Simulation summary

| compound | symmetry | functional | result | experiment |
|---|---|---|---|---|
| CuAlSiSe4 | I-4 | DFT-r2SCAN | calculated smallest valence-to-conduction band separation at the same k-point 2.43 eV | - |
| Mn3Fe3(PO4)4 | P-1 | DFT-HSE06 | calculated smallest valence-to-conduction band separation at the same k-point 3.63 eV | - |
| Cs2HfO3 | Cmcm | DFT-HSE06 | calculated smallest valence-to-conduction band separation at the same k-point 5.45 eV | - |
| CuIn3Se5 | P1 | HSE06+D3 | calculated smallest valence-to-conduction band separation at the same k-point 1.27 eV; calculated band-gap energy (incl. SOC) 1.19 eV; density 5.75 g cm⁻³; energy relative to competing phases 8 meV atom⁻¹ | CuIn3Se5 (phase not stated): band gap = 1.21 eV (ordered vacancy compound, depends on preparation) |
| TiSn4O10 | P-1 | r2SCAN+rVV10 | calculated smallest valence-to-conduction band separation at the same k-point 2.66 eV | - |
| NaP | P212121 | DFT-HSE06 | calculated smallest valence-to-conduction band separation at the same k-point 1.59 eV | - |
| Na4GaAl2Si3O12Cl | Cc | DFT-HSE06 | calculated smallest valence-to-conduction band separation at the same k-point 6.34 eV | - |
| Rb2PbO2 | P-1 | DFT-HSE06 | calculated smallest valence-to-conduction band separation at the same k-point 2.71 eV | - |